Task: estimate the PBEsol result for BaLaO6SrTa (Cm, monoclinic).
Answer: direction-averaged optical dielectric constant 4.623 and long-wavelength refractive index n_∞ averaged over polarisation directions 2.150